First-principles data

Formula; Space group; Method; Incompressibility [GPa]
ZrCrAl6; P4/mmm; r²SCAN; 105
Ni15O28; P1; r²SCAN+U; 70
HfZr5In3; P63/mcm; r²SCAN; 106
Ba5Au2Sb; I4/mcm; r²SCAN; 25
Ir2GeSb; Pmc21; r²SCAN; 172
BaAu4Ge2; C2/m; r²SCAN; 72
Sr6Bi2AsN; P21/c; r²SCAN+rVV10; 39
MgSn5Te6; C2/m; r²SCAN+rVV10; 47
CaAuF4; I4/mcm; r²SCAN; 82
Y3PtGa3Sn2; P-62m; r²SCAN; 74
La3Se2S; P-3m1; r²SCAN+rVV10; 80
HfZr2Ge2; P4/mbm; r²SCAN; 134